Simulation summary

crystal  space group  system  method  remark  net magnetic moment μ [μ_B/atom]
FeZn2  No. 139  (110) surface, thickness t = 3.6 Å  DFT-PBEsol  -  0.82
UPd2Ge2  No. 139  (100) surface, thickness t = 8.2 Å  DFT-r2SCAN  not the ground state  0.62
Fe7Co2  No. 164  -  DFT-r2SCAN  -  2.46
TiVInC  No. 186  (10-10) surface, thickness t = 13.2 Å  DFT-PBEsol  -  0.08